Calculated properties

| Formula | Symmetry | Method | Result |
|---|---|---|---|
| KAgY2F8 | Pmmm | r²SCAN | calculated minimum direct energy gap 3.92 eV |
| ZrNi4Ru | F-43m, cubic | r²SCAN | interband part of Im ε(ω) at a photon energy of 3 eV 18; interband part of Im ε(ω) at a photon energy of 5 eV 9.0 |
| Sc2Co2Ni15 | R-3m, rhombohedral | r²SCAN | Bader volume averaged over Sc sites 10.7 Å^3; Bader volume averaged over Co sites 11.5 Å^3; Bader volume averaged over Ni sites 12.0 Å^3 |
| Zr2Ni3PtSi4 | P-4m2, tetragonal | r²SCAN | principal EFG component Vzz at the Zr site 2.30 ×10²¹ V/m²; asymmetry parameter η of the Zr EFG tensor 0.06; absolute value of eQV_zz/h at the zirconium nucleus 9.80 MHz; highest zero-field quadrupole resonance frequency of the Zr nuclei 2.94 MHz |
| C6H5N5 | Cc, monoclinic | r2SCAN+rVV10 | Bader volume averaged over C sites 9.4 Å^3; Bader volume averaged over H sites 4.9 Å^3; Bader volume averaged over N sites 13.7 Å^3 |
| Ba2Zn3Al2 | C2/m, monoclinic | r²SCAN | principal EFG component Vzz at the Ba site -10.7 ×10²¹ V/m²; asymmetry parameter η of the Ba EFG tensor 0.95; absolute value of eQV_zz/h at the barium nucleus 61.0 MHz; highest zero-field quadrupole resonance frequency of the Ba nuclei 34.8 MHz; principal EFG component Vzz at the Al site -1.54 ×10²¹ V/m²; asymmetry parameter η of the Al EFG tensor 0.33 |
| 2H-tantalum diselenide | P63/mmc, hexagonal | r2SCAN+rVV10 | number of electrons in occupied 5d states per Ta atom 3.9; number of electrons in occupied 4p states per Se atom 4.3; occupied Se 4p band centre relative to the VBM -2.98 eV |
| CrMnFeAl | R3m, rhombohedral | r²SCAN | bulk elastic modulus 104 GPa |
| NaSr2ReN4 | P21/m, monoclinic | r2SCAN + spin-orbit coupling | magnitude of the valence-band spin splitting 0.00 meV; valence-band linear Rashba/Dresselhaus spin-splitting coefficient 0.00 eV Å; spin splitting of the conduction band 0.00 meV; conduction-band spin-splitting constant α 0.00 eV Å |
| barium magnesium orthosilicate | P63, hexagonal | HSE06 | calculated E_gap 5.9 eV |
| Nb2CoSi2 | Immm, orthorhombic | r²SCAN | Bader volume averaged over Nb sites 14.2 Å^3; Bader volume averaged over Co sites 13.5 Å^3; Bader volume averaged over Si sites 14.1 Å^3 |
| Sc2ZrPdO | P4/mmm | r²SCAN | real permittivity ε′ at 633 nm 2.7; imaginary relative permittivity (2nk) at 633 nm 15 |
| CsSn | I41/acd, tetragonal | r²SCAN | nearest-neighbour Sn–Sn distance 2.95 angstrom; NN Cs–Sn separation 4.04 angstrom |
| C12H7BrCl2O3S | P-1, triclinic | HSE06 | calculated minimum direct energy gap 4.32 eV; calculated band gap including spin-orbit coupling 4.30 eV |
| NbPt12Sn3 | P4/mmm, tetragonal | r²SCAN | density of states at the Fermi energy including spin-orbit interaction 0.30 per eV per atom |
| Cs2Co2PdSe4 | Fmmm | r2SCAN+rVV10 shifted to the HSE06 gap | RI at 589 nm (along a) 3.49; index of refraction for b-polarized light (589 nm) 4.35; c-axis refractive index at 589 nm 2.86 |
| V2WOs | Fm-3m | r²SCAN | g(EF) 0.46 per eV per atom |
| BaAu2As4 | Fddd, orthorhombic | r2SCAN+rVV10 | energy above the convex hull 0.0 meV per atom; E_coh 3.66 eV atom⁻¹; density 7.91 g/cm³; E_form (SOC) -0.494 eV atom⁻¹ |
| Ca2Pd5Zn2In | P4/mbm, tetragonal | r²SCAN | unscreened Drude plasma energy 4.15 eV; smallest principal value of unscreened ħω_p 3.41 eV; first (lowest) plasmon energy 9.46 eV; localised surface plasmon Q factor (−ε1/ε2) for 633 nm light 0.67; solar absorptivity of the opaque material 37 %; daylight transmission at 10 nm thickness 37 % |
| La6Sb3TeSe2 | C2/m, monoclinic | r2SCAN+rVV10 | shear modulus 34.6 GPa; Young's modulus (Y) 87.7 GPa; ν 0.27; density 6.34 g/cm³; bulk modulus 62.8 GPa; AU 2.0 |
| Y10Si6B | P-31m | r²SCAN | average Bader charge of Y 1.56 e; average Bader charge of Si -2.21 e; average Bader charge of B -2.31 e |
| Zr3CSbN | P-3m1, trigonal | r²SCAN | 11 component of the elastic stiffness tensor in Voigt notation 215 GPa; 12 component of the elastic stiffness tensor in Voigt notation 121 GPa; 13 component of the elastic stiffness tensor in Voigt notation 153 GPa; 33 component of the elastic stiffness tensor in Voigt notation 239 GPa; 44 component of the elastic stiffness tensor in Voigt notation 100 GPa; 14 component of the elastic stiffness tensor in Voigt notation 2.3 GPa |
| LiSrTa2O6(OH) | Ama2, orthorhombic | r2SCAN shifted to the HSE06 gap | RI at 589 nm (along a) 2.02; index of refraction for b-polarized light (589 nm) 2.02; c-axis refractive index at 589 nm 2.00 |
| Sc6PtAs2S3 | C2/m, monoclinic | r²SCAN | average Bader charge of Sc 1.67 e; average Bader charge of Pt -1.94 e; average Bader charge of As -1.75 e; average Bader charge of S -1.53 e |